formula; symmetry; case; functional; remark; work function [eV]
TaNi₄Al₅; P4/mmm, No. 123; (110) surface, film thickness 8.0 Å; HSE; -; 4.65
Hf₃Ta₂Se₁₀; C2/m, No. 12; two-dimensional crystal, number of layers: 1; BEEF-vdW; -; 5.40
half-Heusler HfRhAs; F-43m; (110) surface, 10.6 Å film; DFT-LDA; -; 4.35
TaWMo₂P₄; P3m1, No. 156; (112̄0) surface, film thickness 8.1 Å; optB88-vdW; -; 4.61
LaIrRhAs₂; P4/nmm, No. 129; (100) surface, film thickness 6.5 Å; r²SCAN+D3(BJ)-ATM+SOC; -; 3.91
Y2ScAu; Imm2; (010) surface, 5.1 Å film; r²SCAN; -; 3.28
SrIrPdGa₂; P4/nmm, No. 129; (100) surface, film thickness 8.7 Å; TM; -; 3.72
MnNi₂; -; (001) slab, slab thickness ca. 11 Å, Miller indices {100} in the underlying cubic lattice, Co substitution at the outermost Mn positions; r²SCAN; -; 4.69
CaCu2Al; R-3m; (11-20) surface, 12.6 Å film; SOGGA; -; 3.96
NiAuSnSb; -; (112̄0) slab, thickness: approx. 10 Å, indexing: ordered cell, substitution: In for outermost Sn; GGA-PBEsol; -; 4.57
NiPt; I41/amd; (001) surface, 5.7 Å film; DFT-LDA; -; 5.70
NbRuNiAl; F4̄3m, No. 216; (110) surface, film thickness 8.6 Å; r²SCAN; -; 4.43
Ti2RhSi2; C2/m; (001) surface, 7.9 Å film; DFT-LDA; -; 3.84
SrMgPt₂Zn; I4̄m2, No. 119; (100) surface, film thickness 4.2 Å; r²SCAN+SOC; -; 3.25
Ag₂Al; C2/c, No. 15; (110) surface, film thickness 8.2 Å; r²SCAN+rVV10; doubtful: a label or description may not fit the structure that was computed; 4.31
AgF₂; I4/mcm, No. 140; (101) surface, film thickness 11.1 Å; r²SCAN; doubtful: the cells may differ in a second way, such as a distortion that only some of them made, so their differences needn't come from the stated change; 6.72
YCo4Sn2Ge4; I-42m; (100) surface, 9.8 Å film; GGA-PBEsol; -; 4.55
ScAuIn; P6̄2m, No. 189; (101̄0) surface, film thickness 17.6 Å; HSE; -; 4.38
Sc₂W₂C₃; C2/m, No. 12; (001) surface, film thickness 5.2 Å; r²SCAN+SOC; -; 4.69
Hf₅C₄N; Immm, No. 71; (010) surface, film thickness 4.6 Å; GGA-PBEsol; -; 2.97
LaAs₂; P2₁/c, No. 14; (010) surface, film thickness 13.7 Å; r²SCAN; doubtful; 3.38
Ba₂In₃Bi₂; -; (100) slab, thickness: approx. 12 Å, indexing: ordered cell, substitution: Pb for outermost Bi; HSE; doubtful; 2.99
NbNiSi; Pnma, No. 62; (001) surface, film thickness 10.5 Å; r²SCAN; -; 4.13
SrNi₄P₂; -; (001) slab, thickness ≈ 9 Å, indices referred to the ordered cell; DFT-LDA; -; 3.50
Ru4CuAl5; -; (110) film, about 9 Å thick ({310} on the underlying cubic axes), with Ir for the outermost Ru; BEEF-vdW; -; 4.68
MgPt5Pd2; I4/mmm; (100) surface, 5.8 Å film; HSE; -; 5.15
Sc2Mn2Ga2C; C2/m; (100) surface, 8.7 Å film; r²SCAN+rVV10; -; 4.12
AuInSb; P3m1; (11-20) surface, 10.1 Å film; SOGGA; -; 4.42
SrTl₃; -; (111) slab, around 8 angstroms thick, outermost strontium swapped out for calcium; r²SCAN; -; 3.48
PtCu6; R-3; (10-11) surface, 12.9 Å film; HSEsol; -; 4.39
Zr₆Ga₂Al; -; (101̄0) slab, thickness: approx. 13 Å, indexing: ordered cell, substitution: Zn for outermost Ga; HSE; -; 3.59
LaIrSb; P6̄2m, No. 189; (101̄0) surface, film thickness 12.9 Å; optB88-vdW; -; 2.38